Simulation summary

amorphous InGaZnO4 of low density (5.53 g/cm³), O atom (bonded to 1 In and 2 Zn; 3.83 Å from the defect) at interstitial H (charge +1; as a hydroxyl; nearest metals Ga at 2.5 Å, In at 2.7 Å, In at 2.7 Å, In at 2.8 Å and Zn at 3.1 Å) by r²SCAN (remark: such values missed their lab check; a learned potential made the glass) -> ¹⁷O quadrupolar coupling constant C_Q 4.47 MHz, asymmetry parameter η of the electric field gradient tensor 0.39